Computed values

Task: estimate the HSE06 result for Te vacancy in SrCa2Te3 (Immm) (site 4j at 0.5 0 0.17) (remark: further charges may be stable).
Answer: transition level ε(2+/+) measured from the VBM 1.23 eV, transition level ε(2+/+) measured down from the CBM 1.10 eV, transition level ε(+/0) measured from the VBM 2.02 eV and transition level ε(+/0) measured down from the CBM 0.31 eV

Task: estimate the DD-RSH-CAM result for interstitial Bi (Bi_{i}) in Bi2MgO4 (C2/m).
Answer: transition level ε(3+/-) measured from the VBM 3.10 eV and transition level ε(3+/-) measured down from the CBM 0.97 eV

Q: What does DD-RSH-CAM give for a H interstitial defect (H_{i}) in ordered Mg0.5Zn0.5Se (Pmn2_1)?
A: The transition level ε(+/-) measured from the VBM is 2.22 eV and the transition level ε(+/-) measured down from the CBM is 1.55 eV.

Q: What does DD-RSH-CAM give for interstitial H in CaWO4 (I41/a)?
A: The transition level ε(+/0) measured from the VBM is 4.96 eV, the transition level ε(+/0) measured down from the CBM is 2.38 eV, the transition level ε(0/-) measured from the VBM is 5.79 eV and the transition level ε(0/-) measured down from the CBM is 1.55 eV.

Q: What does r2SCAN with HSE06 band edges give for a H interstitial defect (H_{i}) in YIn3S6 (P2_1/m)?
A: The transition level ε(+/0) measured from the VBM is 1.97 eV and the transition level ε(+/0) measured down from the CBM is 0.01 eV.

Q: What does HSE06 give for a Zn-site vacancy (V_{Zn}) in ZnSc2S4 thiospinel?
A: The transition level ε(2+/2-) measured from the VBM is 0.50 eV and the transition level ε(2+/2-) measured down from the CBM is 1.07 eV.

Q: What does HSE06 give for a H interstitial defect (H_{i}) in CaY2ZrO6 (R3)?
A: The transition level ε(+/-) measured from the VBM is 4.06 eV and the transition level ε(+/-) measured down from the CBM is 2.17 eV.

Task: estimate the HSE06 result for Li on Al's site next to interstitial H in wurtzite AlN (P63mc).
Answer: transition level ε(+/0) measured from the VBM 0.52 eV, transition level ε(+/0) measured down from the CBM 5.08 eV, transition level ε(0/-) measured from the VBM 1.08 eV, transition level ε(0/-) measured down from the CBM 4.51 eV, transition level ε(-/3-) measured from the VBM 5.03 eV and transition level ε(-/3-) measured down from the CBM 0.57 eV

Task: estimate the DD-RSH-CAM result for Se vacancy in BaGa2Se4 (Cccm) (site 8l at 0.24 0.91 0).
Answer: transition level ε(-/2-) measured from the VBM 3.29 eV and transition level ε(-/2-) measured down from the CBM 0.16 eV

Task: estimate the HSE06 result for an O-on-S antisite defect (O_{S}) in Sr2CuGaO3S (P4/nmm) (remark: further charges may be stable).
Answer: transition level ε(0/2-) measured from the VBM 1.45 eV and transition level ε(0/2-) measured down from the CBM 0.61 eV

Q: What does r2SCAN with HSE06 band edges give for interstitial O (O_{i}) in ordered Mg0.75Zn0.25O (P4/mmm) (remark: further charges may be stable)?
A: The transition level ε(0/2-) measured from the VBM is 3.66 eV and the transition level ε(0/2-) measured down from the CBM is 0.87 eV.

Q: What does r2SCAN with HSE06 band edges give for interstitial Si (Si_{i}) in olivine-type Mg2SiS4?
A: The transition level ε(-/2-) measured from the VBM is 3.46 eV and the transition level ε(-/2-) measured down from the CBM is 0.57 eV.